LDA run on monoclinic Nb7Ti2 [C2/m], at 2 GPa finished: density of states within about 0.2 eV of the Fermi level = 1.562 states/eV per atom
BEEF-vdW run on orthorhombic In4NSb3 [Pmm2] finished: density of states within about 0.2 eV of the Fermi level = 0.151 states/eV per atom
SevenNet-l3i5 (machine-learned potential) run on monoclinic Ag5Si [C2/m] finished: lowest optical phonon at the zone centre (negative if imaginary) = 51.04 cm⁻¹
PBEsol run on monoclinic HfTa2W8 [C2/m], under uniaxial strain of -0.75% in the [001] direction finished: density of states within about 0.4 eV of the Fermi level = 0.512 states/eV per atom, energy relative to the unstrained cell = 0.770 meV/atom, uniaxial stress, positive in tension = -2.080 GPa
r2SCAN run on Sn3Zn2CdSe3Te3 [P31m] finished: mean electron effective mass = 0.23 m_e
r2SCAN+D3(BJ) run on monoclinic C7H4BrNS [P2_1] finished: mean electron effective mass = 2.37 m_e
r2SCAN run on La2Zr2O7 [Fd-3m], +2% biaxial strain in the (001) plane, other dimensions held finished: computed smallest direct gap = 4.492 eV
GLLB-SC run on rhombohedral GeH12SiSr2 [R-3m], (0001) biaxial strain, ε = +2.4% finished: mean electron effective mass = 0.36 m_e
HSE06 run on tetragonal CrLuO4 [I4_1/amd], magnetic moments reversed on every other (001) plane (remark: doubtful) finished: computed band gap = 1.74 eV
MGGAC run on monoclinic ReS6Se2Sn3 [Pm] finished: density of states within about 0.4 eV of the Fermi level = 0.193 states/eV per atom, spin polarisation near the Fermi level = 20.98 %, largest spin moment on one atom = 1.560 μB
PBEsol run on tetragonal ILaO4Y2 [P4/mmm] (remark: without LO-TO splitting) finished: highest zone-center phonon frequency = 522 cm-1
HSE06+D3 run on triclinic C8H8O2Te2 [P-1], (001) biaxial strain, ε = -0.5% finished: volume = 12.3 Å³/atom
WC run on MoS3TeW, nanosheet, biaxial strain ε∥ = +1.6% (remark: doubtful) finished: ionization energy = 5.76 eV
Stillinger-Weber (force field) run on orthorhombic CdHg4SeTe4 [Imm2] finished: shear modulus (Hill average) = 16.12 GPa, Young's modulus (Hill average) = 43.09 GPa, Poisson's ratio (Hill average) = 0.337, longitudinal speed of sound in a polycrystal = 2.924 km/s, transverse speed of sound in a polycrystal = 1.450 km/s, elastic Debye temperature = 151.7 K
PBEsol run on AlB2P2Sb [P3m1] finished: elastic constant C33 = 258.5 GPa, elastic constant C44 = 64.27 GPa, Poisson's ratio (Hill average) = 0.218, Vickers hardness (empirical estimate) = 11.21 GPa, longitudinal speed of sound in a polycrystal = 7.290 km/s, transverse speed of sound in a polycrystal = 4.376 km/s
r2SCAN+D3(BJ) run on triclinic Br2Cl4IrLi2 [P-1], (001) biaxial strain, ε = +1% finished: density of states within about 0.2 eV of the Fermi level = 0.765 states/eV per atom, energy relative to the unstrained cell = 0.685 meV/atom, mean in-plane stress, positive in tension = 0.622 GPa